hexagonal Hf4SiN3 (P63/mmc), wavelength: 532, thickness: 10 by PBEsol -> least plasma energy over polarisations 4.89 eV, ratio of the second-greatest to the greatest of the three principal plasma energies 0.99, reflectance at 532 nm 67 %, plasmonic quality −ε1/ε2 at 532 nm 0.715, lightness L* 86, redness a* 0.00
rhombohedral MgGe(BO3)2 (R-3) by r2SCAN with independent particles and HSE06's gap, at 589 nm -> birefringence at 589 nm, if that lies below the direct gap 0.083, refractive index at 589 nm, if that lies below the direct gap 1.75
orthorhombic YAgAl2 (Cmcm) by r2SCAN, for the best-conducting or the mean polarisation (remark: above a zero of ε1 at 0.60 eV that is too damped to count) -> energy of the lowest plasmon for the best-conducting or the mean polarisation 13.94 eV
triclinic SbAs3Se6 (P-1) by r2SCAN+rVV10 -> shear modulus 13 GPa, Young's modulus 33 GPa